When a Si atom (bonded to F and 3 C) of intact adsorbed SiMe3F on bare Ru(0001) (coverage 0.99 per nm²) is calculated with r2SCAN on r2SCAN+rVV10 geometries (remark: at best metastable, as a reacted form is lower), the atoms-in-molecules (AIM) charge on Si in the ground state is 2.90 e.
When the Si_Ga–Si_Ga center in IGZO [P2/m, monoclinic] (Ga and Zn ordered in rows, charge +2, atom: Si with 4 O at 1.63 to 1.66 Å, part of the defect) is calculated with r2SCAN, the QTAIM atomic charge of Si in the ground state is 3.20 e.